formula & symmetry & system & functional & E$_{vac}$ − E$_{F}$ [eV] \\
\hline
trigonal MgRh$_{3}$In$_{2}$ & P$\bar{3}$m1 & (10$\bar{1}$0)-oriented surface, slab thickness = 3.9 Å & r2SCAN+D3(BJ)-ATM & 4.5 \\
Ti3Al7 & C2/m & (110) surface, 11.2 Å film & DFT (LDA) & 4.1 \\
orthorhombic Y$_{2}$Al & Pnma & (0 0 1)-oriented surface, slab thickness = 14.1 Å & mBEEF & 3.4 \\
tetragonal RbMnP & P4/nmm & (1 0 0)-oriented surface, slab thickness = 13.4 Å & DFT-PBEsol & 2.5 \\